HISS gives N on O's site in amorphous InGaZnO4 (at an O site originally bonded to Zn at 1.96 Å, In at 2.03 Å, In at 2.08 Å) (remark: a learned potential made the glass; not checked against measurements, and a related check on crystals missed; one site in one model) an E_CBM - E(+/-) of 1.23 eV and an E(+/-) - E_VBM of 2.04 eV.